Compound	Symmetry	Case	Theory	Volume [Å³ per atom]
Cd3SeTe2	No. 156	-2.4% uniaxial strain along [0001]	bond-order (force field)	31.4
CdZrO3	R3c	-	r2SCAN meta-GGA	13.0
Fe2Bi2Rb2O7	No. 164	-	PBE+U	21.4
CaMnB3O7	Cmme	-	PBE+U	9.2